Calculated properties

PBE gives fluorite TbO2 (space group Fm-3m) a maximum local spin moment of 6.141 μ_B. As measured, TbO2 (Fm-3m) has an ordered moment of 6.25 μB (for Tb).